{"formula": "Zr2NbBi", "sg": "P4/mmm", "case": "(110) surface, 7.8 Å film", "xc": "hybrid DFT (HSE06)", "average DOS within approximately ±0.2 eV of the Fermi level [states/eV per atom]": 0.883}
{"formula": "Tl2BiAsTe4", "sg": "P2/m, No. 10", "case": "point defect Ge_As, site fraction 1/4", "xc": "DFT (r2SCAN)", "energy of substitution [eV]": 0.04}